First-principles data

Cu₂CdSiSeS₃ [Cm], lithium replacing cadmium; HSE06; acceptor ionization energy (0/-) 0.12 eV; transition level ε(0/-) measured down from the CBM 1.97 eV
calcium magnesium pyrophosphate [P1̄], missing magnesium atom, in the growth that favours it most; r²SCAN with HSE06 band edges; formation energy in the +2 charge state with the Fermi level at the valence band maximum 3.13 eV; formation energy in the +1 charge state with the Fermi level at the valence band maximum 3.46 eV; formation energy in the -1 charge state with the Fermi level at the valence band maximum 4.64 eV; formation energy in the -2 charge state with the Fermi level at the valence band maximum 7.10 eV
yttrium molybdate [P4̄2₁m], yttrium self-interstitial; r²SCAN with HSE06 band edges; zero-phonon line (ZPL) for hole capture at q = +2 3.56 eV; structural relaxation energy after a defect of charge +2 captures a hole 1.87 eV; avg. phonon energy (h⁺ capture at q = +2) 55 meV; crossing-point barrier for nonradiative multiphonon hole capture by the center in charge state +2 0.38 eV; peak photon energy emitted if hole capture by the +2 charge state is radiative 1.69 eV; free-to-bound emission linewidth at 300 K (hole capture in charge state +2) 0.85 eV
Mg₃WO₆ [R3̄], (112̄0) surface, terminated by O over Mg, from the bulk band edges; HSE06; E_vac − E_CBM 3.1 eV
Ba₅NbTa₃O₁₅ [P3̄m1], chemically disordered alloy; r2SCAN; mean Nb–O NN distance 1.96 Å; mean Ta–O NN distance 1.96 Å
ordered In₀.₅Al₀.₅P [I4̄2d], phosphorus on the aluminum site; r²SCAN with HSE06 band edges; number of unpaired electrons per defect of charge +2 0.00; number of unpaired electrons per defect of charge +1 1; number of unpaired electrons per defect of charge 0 0.00; number of unpaired electrons per defect of charge -1 1
HfZrO4 [Pc], Al on Hf's site next to Ta on Hf's site, an ordered alloy; HSE06 (remark: some electrons of Al_Hf–Ta_Hf(-4) may be the host's own; Al_Hf–Ta_Hf(-4) may not be converged); transition level ε(2-/4-) measured from the VBM 5.24 eV; transition level ε(2-/4-) measured down from the CBM 0.35 eV
orthorhombic inverse perovskite Ca₃GeO [Pnma], (121) surface, terminated by 4 Ca over Ca, from the bulk band edges; HSE06 (remark: The ionisation energy lies outside the usual range, so it may be wrong); E_vac − E_CBM 1.1 eV
β-gallium(III) oxide [C2/m], calcium replacing gallium adjacent to iron replacing gallium; PBE0; transition level ε(+/0) measured from the VBM 0.99 eV; acceptor ionization energy (0/-) 1.66 eV
La₆CN₂ [C2/m]; r²SCAN+rVV10; distance between the nearest lanthanum and nitrogen atoms 2.51 Å; distance between the nearest lanthanum and carbon atoms 2.59 Å
BaDy2PdO5 [P4/mbm], (101) surface, ending in Dy over 2 O, from the bulk band edges; HSE06 (remark: 4f levels left out); ionization energy 4.9 eV
ordered inverse spinel manganese orthotitanate, (110) surface, terminated by a half layer of Mn over O, from the bulk band edges; HSE06; ionization energy 5.1 eV
Ba₄TiSb₄ [P4₂/nmc], antimony self-interstitial, in the growth that favours it most; r²SCAN+rVV10 with HSE06 band edges (remark: further charges may be stable); defect formation energy at mid-gap 1.58 eV
lithium metaarsenate [C2/c], (110) surface, terminated by O over Li, from the bulk band edges; r2SCAN; ionization energy 8.6 eV
HfRhGa [P-62m], dilute Mo solute; r2SCAN (remark: it replaces Rh; with a chemical potential of -1.41 eV for the replaced atom); solution energy referenced to the solute's elemental chemical potential 0.79 eV
YSbS₃ [P2₁/m], missing antimony atom, in the growth that favours it most; r²SCAN+rVV10 with HSE06 band edges; defect formation energy at mid-gap 0.97 eV